Calculated properties

According to binary-encounter-Bethe (BEB) theory on G0W0 levels//ωB97X-D3(BJ), gaseous Co(acac)(CO) (name: (acetylacetonato)(carbonyl)cobalt) (remark: not checked against measurements) has a maximum total ionisation cross section by electron impact of 23.0 Å² and an electron energy at which the ionization cross section peaks of 88 eV.
According to binary-encounter-Bethe (BEB) theory on G0W0 levels//ωB97X-D3(BJ), gaseous Ir(C5Me5)(C2H4)2 (name: bis(ethylene)(pentamethylcyclopentadienyl)iridium) (remark: not checked against measurements) has a maximum total ionisation cross section by electron impact of 47.9 Å² and an electron energy at which the ionization cross section peaks of 70 eV.
According to binary-encounter-Bethe (BEB) theory on G0W0 levels//ωB97X-D3(BJ), gaseous SiH2(PH3) (name: dihydrido(phosphine)silicon) (remark: this method missed its lab check) has a maximum total ionisation cross section by electron impact of 10.4 Å².
At the binary-encounter-Bethe (BEB) theory on Hartree-Fock orbitals with an ωB97M-V threshold level, gaseous GeMe2(OMe)2 (name: dimethoxydimethylgermane) (remark: this method missed its lab check) shows a maximum total ionisation cross section by electron impact of 17.1 Å².
At the binary-encounter-Bethe (BEB) theory on G0W0 levels//ωB97X-D3(BJ) level, gaseous ClO3F (name: fluorotrioxochlorine) (remark: this method missed its lab check) shows a maximum total ionisation cross section by electron impact of 7.56 Å².
According to binary-encounter-Bethe (BEB) theory on Hartree-Fock orbitals with an ωB97M-V threshold, gaseous SiHBrI2 (name: bromodiiodosilane) (remark: this method missed its lab check) has a maximum total ionisation cross section by electron impact of 17.1 Å².
At the binary-encounter-Bethe (BEB) theory on Hartree-Fock orbitals with an ωB97M-V threshold level, gaseous BCl3(py) (name: trichloro(pyridine)boron) (remark: this method missed its lab check) shows a maximum total ionisation cross section by electron impact of 22.4 Å².
At the binary-encounter-Bethe (BEB) theory on G0W0 levels//ωB97X-D3(BJ) level, gaseous TeH(tBu) (name: (tert-butyl)hydridotellurium) (remark: this method missed its lab check) shows a maximum total ionisation cross section by electron impact of 17.9 Å².